Calculated properties

crystal; symmetry; functional; G [GPa]; Young's modulus E [GPa]
monoclinic molybdenum nitride (Mo15N16); Cm, no. 8; DFT (r2SCAN); 191; 478
trigonal As2 Cl9 Rb3; P-3m1, no. 164; r2SCAN+rVV10; 11; 28
Co2P; Pnma; DFT (r2SCAN); 87; 228
Rb2CdSnS4; C2/c; DFT (r2SCAN); 11; 29
monoclinic C1 Hf2 N2 Zr1; C2/c, no. 15; DFT (r2SCAN); 184; 448
tetragonal Pr2Pt2In intermetallic; P4/mbm, no. 127; DFT (r2SCAN); 33; 88
orthorhombic terbium iron boride (TbFeB4); Pbam, no. 55; DFT (r2SCAN); 189; 430
cubic IrAl intermetallic; P213, no. 198; DFT (r2SCAN); 108; 280
orthorhombic molybdenum germanide (MoGe2); Fddd, no. 70; DFT (r2SCAN); 76; 194
Ni2AlTaO6; R3; r2SCAN+U; 95; 245
monoclinic O21 Y10; C2/m, no. 12; r2SCAN+rVV10; 55; 148
tetragonal RuGa3 intermetallic; P42/mnm, no. 136; DFT (r2SCAN); 71; 179
Sr3GeI2; C2/m; r2SCAN+rVV10; 15; 37
GdSb12As11Te36; Cm; r2SCAN+rVV10; 17; 41
NiAs-type CuSn; P63/mmc, no. 194; DFT (r2SCAN); 42; 109
K3Ca12Bi4Se3Br9; Pm-3n; DFT (r2SCAN); 20; 49
orthorhombic calcium platinum silicide (Ca2PtSi3); Fmmm, no. 69; DFT (r2SCAN); 51; 126
wolframite-type NiMoO4; P2/c, no. 13; r2SCAN+U+rVV10; 52; 141
rhombohedral As1 Ge9; R3m, no. 160; r2SCAN+rVV10; 50; 119
tetragonal titanium molybdenum nitride (Ti11Mo5N15); P4mm, no. 99; DFT (r2SCAN); 181; 454
orthorhombic Ge1 Ir2 O6; Cmmm, no. 65; DFT (r2SCAN); 113; 298
orthorhombic gallium chromium molybdenum oxide (GaCrMo2O8); Immm, no. 71; r2SCAN+U; 118; 304
tetragonal Cd3 Mg2 O12 P2 Si1; I41/acd, no. 142; r2SCAN+rVV10; 65; 171
tetragonal terbium cobalt arsenide (TbCo2As2); I4/mmm, no. 139; DFT (r2SCAN); 73; 186
Ta4N5; I4/m; DFT (r2SCAN); 183; 460
orthorhombic Ca1 Cu1 I2 O2 Sr1; Cmcm, no. 63; r2SCAN+U+rVV10; 25; 62
LiAsTeO6; P312; r2SCAN+rVV10; 45; 116
cubic Ti2WRe intermetallic; Fm-3m, no. 225; DFT (r2SCAN); 42; 120
monoclinic Ag1 Al2 Li1 O8 Zn4; P21, no. 4; DFT (r2SCAN); 44; 118
cubic potassium bismuth selenide (K3BiSe3); P213, no. 198; r2SCAN+rVV10; 10; 25
monoclinic Al4 Cu1 Li3 O24 Si8; P2, no. 3; DFT (r2SCAN); 85; 213
orthorhombic Cd1 Ge1 In2 N4; Pmn21, no. 31; DFT (r2SCAN); 64; 169